According to harmonic transition-state theory on rev-vdW-DF2, the elementary step RuF₅* → RuF₄* + F* on the Al termination of RuAl(100) at 14.9 nm⁻² H precoverage (slab cell with a surface area of 1.07 nm²) (remark: this method missed its lab check on clean surfaces' barriers; the layer rearranges into a higher form than its reference, and a lower one may exist; any barrier to entering the layer is left out; may be too fast, as any rise to the separated fragments isn't counted) has a log10 γ (reaction probability per gas-phase collision with the surface, no blocking by the layer, 300 °C) of 0.0.